Q: What does transition-state theory on optB88-vdW//r2SCAN+rVV10 give for the reaction Hf(NMe2)4 → HfC8H24N4(H)* (in which the surface's O-H bond parts, with what it took from the surface in brackets; Hf(NMe2)4 = tetrakis(dimethylamido)hafnium) at a full inhibitor layer of imidazole (bound by imidazole + OH* → C3H3N2* + H2O; 3.3 per nm²), less one molecule per cell, on amorphous HfO2 with 6.7 OH/nm² (supercell area 1.19 nm², p_gas = 10 Pa) (remark: not checked against measurements; from a constrained structure, not a true saddle; one patch of a glass that a learned potential made; with estimated vibrations)?
A: The log10[k(250 °C)/s⁻¹] for the adsorbed precursor state reacting is 12.4.